First-principles data

wurtzite-stannite Cu2MgSiS4, substitutional Ga on the Si site, 1 in 4 by DFT-r2SCAN => substitutional energy 0.3 eV